DFT results

Crystal & Symmetry & Theory & Calculated minimum vertical gap between the valence and conduction bands [eV] \\
\hline
VReO6 & R3 & HSE06 & 3.51 \\
FeMoO3 & P-1 & r2SCAN+U & 1.05 \\
Ac3NS3 & R3c & HSE06 & 3.32 \\
KInP2S7 & C2 & HSE06 & 3.20 \\
CuGaSiSe4 & I-4 & HSE06 & 2.69 \\
Cs2NbSeBr5 & I4mm & HSE06 & 2.25 \\
Sr2FeOsO6 & Fm-3m & r2SCAN & 0.89 \\
IrPS & Pmn2_1 & HSE06 & 2.91 \\